Crystal & Symmetry & Theory & Remark & Result \\
\hline
CoP & Pnma & rev-vdW-DF2 & not checked against measurements & formation free energy at 200 °C with harmonic phonons, referenced to solid Co and black phosphorus -0.592 eV per atom; formation free energy at 300 °C with harmonic phonons, referenced to solid Co and black phosphorus -0.588 eV per atom; formation free energy at 400 °C with harmonic phonons, referenced to solid Co and black phosphorus -0.585 eV per atom \\
rock-salt NbC & - & r2SCAN+rVV10//rev-vdW-DF2 & not checked against measurements & harmonic-level free energy change on formation from the elements at 200 °C -0.685 eV per atom; harmonic-level free energy change on formation from the elements at 300 °C -0.684 eV per atom; harmonic-level free energy change on formation from the elements at 400 °C -0.684 eV per atom \\
Cu4Al & P213 & r2SCAN+rVV10//rev-vdW-DF2 & not checked against measurements & harmonic-level free energy change on formation from the elements at 200 °C -0.126 eV per atom; harmonic-level free energy change on formation from the elements at 300 °C -0.127 eV per atom; harmonic-level free energy change on formation from the elements at 400 °C -0.128 eV per atom \\
TiAl2 & I41/amd & RPBE//rev-vdW-DF2 & not checked against measurements & harmonic-level free energy change on formation from the elements at 200 °C -0.390 eV per atom; harmonic-level free energy change on formation from the elements at 300 °C -0.383 eV per atom; harmonic-level free energy change on formation from the elements at 400 °C -0.377 eV per atom \\